Calculated properties

elementary step CH3CH(CH3)NCHCNC(CH3)CH3* + * → CH3CH(CH3)NCHCNC(CH2)CH3* + H* on NiSi2(111) with Si termination
functional: optB88-vdW//rev-vdW-DF2
remark: the same calculation in rev-vdW-DF2 missed its lab check
activation barrier from the adsorbed reactant: 0.80 eV

elementary step SiH2N(CH3)2* + * → SiHN(CH3)2* + H* on TaSi2(10-12) with Si termination
functional: rev-vdW-DF2
remark: this method missed its lab check
activation barrier from the adsorbed reactant: 0.43 eV

Si2H6(ads) → SiH3SiH2(ads) + H(ads) on Mo(110) at a Si precoverage of 10.7 nm⁻², simulation cell of 1.12 nm² in the surface plane
functional: r²SCAN+rVV10//rev-vdW-DF2
remark: the same calculation in rev-vdW-DF2 missed its lab check on clean surfaces' barriers
activation barrier from the adsorbed reactant: 0.11 eV
reverse activation barrier from the separately adsorbed products: 1.47 eV
energy of the transition state relative to the gas-phase reactant: -0.29 eV

surface reaction CC(O)CHC(C)O_ads → CC(O)CHCO_ads + C_ads over Rh(211)
functional: RPBE//rev-vdW-DF2
remark: a much lower path may exist
activation barrier from the adsorbed reactant: 1.20 eV